1. GaN(0001), with NH2 on three in four of the top Ga atoms and NH3 on the rest, etch step *Ga + *NH2 + HCl(g) + H2O(g) → *Ga-Cl + H2O(g) + NH3(g) (HCl turning NH2 into NH3, with H2O as the proton's relay), 1.05 nm² cell: r²SCAN+rVV10 (remark: the polar slab has an unscreened field) zero-point-energy correction to the reactant co-adsorption energy before reaction 0.14 eV, ZPE correction to the reaction energy (separated reactants → separated products) 0.08 eV
2. (0001)-oriented α-quartz (SiO2) with 9.7 × 10¹⁴ geminal surface hydroxyls per cm², etch step (*O)2SiF2 + HCl(g) + H2O(g) → (*O)SiClF2 + *OH + H2O(g) (HCl breaking the Si-O back bond, with H2O as the proton's relay), cell area 1.44 nm²: r²SCAN+rVV10 (remark: a proton is already shared or passed in the adsorbed state) ZPVE correction to ΔE_coads of the two molecules in the pre-reaction state 0.24 eV